First-principles data

Within DD-PBE0 on r2SCAN+rVV10 geometries, anatase TiO2:Al,Li (1 Al replacing Ti, 1 interstitial Li, 8-formula-unit cell) (lowest-energy configuration found, zero stress, space group P222) (remark: not checked against measurements) is found to have a calculated band gap of 3.53 eV.
the O + Xe system (two neutral atoms in free space) (lowest electronic state found, classical scattering, repulsive part of the potential, vs. center-of-mass energy) was studied in scalar-relativistic CCSD(T) (remark: not checked against measurements), where its elastic momentum-transfer cross section Qm at 100 eV equals 3.20 Å², its elastic momentum-transfer cross section Qm at 300 eV equals 1.94 Å², its elastic momentum-transfer cross section Qm at 1000 eV equals 0.933 Å² and its elastic momentum-transfer cross section Qm at 3000 eV equals 0.425 Å².
the first transition state in the aqueous cleavage of the Al-O bond of Al(OH)2(H2O)-OSi(OH)3 (a cluster model of a silicate of Al) by acetic acid (3 further explicit waters, etchant at 1 mol/L, a path on which the metal first binds the new group; at this point: Al-O forms) was studied in B3LYP-D4/C-PCM, where its Al–O distance to the leaving group equals 1.738 Å, its imag. freq. (abs. value) equals 54 cm^-1, its forming Al–O bond distance equals 2.764 Å and its attack angle relative to the bond to the leaving group equals 80 degrees.
Within harmonic transition-state theory on rev-vdW-DF2, dissociation of adsorbed SiHOCH3 into SiOCH3* and H* on Si-terminated TaSi2(10-12) (remark: this method missed its lab check on barriers; the surface itself rearranges) is found to have a log10(k1/s⁻¹), forward step, T = 200 °C of 12.5, a log10(k1/s⁻¹), forward step, T = 300 °C of 12.6 and a log10(k1/s⁻¹), forward step, T = 400 °C of 12.7.